First-principles data

crystalline LiF (Fm-3m), etch reaction LiF(s) + CH3CN(g) → LiF(CH3CN)(g); rev-vdW-DF2//r2SCAN+rVV10 (remark: only r2SCAN+rVV10 has a lab check's verdict); total reaction energy per atom removed: 1.90 eV
amorphous-state AlF3, reaction Al* + 3 F* + SiBr4(g) → Al vacancy + AlF2Br(g) + SiFBr3(g) at a top Al atom (originally bonded to 5 F), 1.39 nm² slab cell; ωB97M-V//r2SCAN+rVV10 (remark: r2SCAN+rVV10 missed its lab check on which materials etch; one site of one small amorphous model); total reaction energy per atom removed: 3.88 eV
crystalline In2O3 (Ia-3), etch reaction 1/2 In2O3(s) + 3 HCl(g) + TMEDA(g) → InCl3(TMEDA)(g) + 1.5 H2O(g) (TMEDA = tetramethylethylenediamine); r2SCAN+rVV10 (remark: the last uptake includes an O atom's return to its site); total reaction energy per atom removed: -2.09 eV
amorphous-state AlOF, reaction Al* + 3 F* + 3 Ga(NMe2)3(g) → Al vacancy + Al(NMe2)3(g) + 3 GaF(NMe2)2(g) at a top Al atom (originally bonded to 4 F and 2 O), on a reconstructed surface, cell area 1.39 nm²; ωB97M-V//r2SCAN+rVV10 (remark: r2SCAN+rVV10 missed its lab check on which materials etch; one site of one small amorphous model); total reaction energy per atom removed: 6.38 eV